Calculated properties

According to PBEsol, Bi2S2Se (Pnnm) (remark: doubtful) has a hole effective mass m_h* harmonically averaged over directions of 0.219 m0.
According to PBEsol, ScAl5N6 (#115) (remark: doubtful) has a hole effective mass m_h* harmonically averaged over directions of 1.215 m0.
At the PBEsol level, CaSnSb2O8 (#65) (remark: doubtful: it relaxed to a cell whose proportions differ from the given one's by over 8%) shows a hole effective mass m_h* harmonically averaged over directions of 1.616 m0, an isotropic shear modulus μ (Hill approximation) of 77.10 GPa, an isotropic Young's modulus in the Voigt–Reuss–Hill (VRH) scheme of 199.5 GPa, a VRH Poisson's ratio of 0.294 and a longitudinal acoustic velocity (polycrystalline average) of 6.714 km s⁻¹.
According to r2SCAN+SOC, NaAg2AlCl6 (R3) has a hole effective mass m_h* harmonically averaged over directions of 2.944 m0.
According to mBEEF, MgIn2GeN4 (#6) has a hole effective mass m_h* harmonically averaged over directions of 0.361 m0.
At the r2SCAN level, AgCuCdGeSeS3 (#1) shows a hole effective mass m_h* harmonically averaged over directions of 0.313 m0, a maximum zone-centre phonon frequency ω_max of the modelled cell of 361.0 cm^-1 and an energy of mixing ΔE_mix (reference states: AgCuCdGeSe4 and AgCuCdGeS4, both in space group I-4) of 2.365 meV per atom.
According to SOGGA, Ga5P2As2Sb (#119) has a hole effective mass m_h* harmonically averaged over directions of 0.117 m0.
At the r2SCAN+rVV10 level, Lu2ZrO5 (#15) (remark: doubtful) shows a hole effective mass m_h* harmonically averaged over directions of 2.299 m0.
According to HSE06, NaLi2Sb (#38) (remark: doubtful) has a hole effective mass m_h* harmonically averaged over directions of 0.446 m0.
According to vdW-DF3-opt2, KNa2Sc3Se6 (#8) has a hole effective mass m_h* harmonically averaged over directions of 0.431 m0.
At the r2SCAN+D3(BJ) level, Cd5S2Se2Te (#160) shows a hole effective mass m_h* harmonically averaged over directions of 0.293 m0.
According to PBEsol, Li4CuAsBrCl (#44) has a hole effective mass m_h* harmonically averaged over directions of 0.899 m0.
According to r2SCAN, LaY2LuO6 (#156) (remark: doubtful) has a hole effective mass m_h* harmonically averaged over directions of 1.435 m0.
According to r2SCAN, Cs3KAuI2Cl (#6) (remark: doubtful) has a hole effective mass m_h* harmonically averaged over directions of 1.670 m0.
At the PBEsol level, Tl2HfBr2I4 (C2/m) shows a hole effective mass m_h* harmonically averaged over directions of 0.855 m0.
According to PBEsol, Rb2SiH6 (Fm-3m) has a hole effective mass m_h* harmonically averaged over directions of 1.250 m0, an isotropic shear modulus μ (Hill approximation) of 10.81 GPa, an isotropic Young's modulus in the Voigt–Reuss–Hill (VRH) scheme of 27.28 GPa, a second-order elastic constant C11 of 32.67 GPa, a second-order elastic constant C12 of 12.28 GPa and a second-order elastic constant C44 of 11.24 GPa.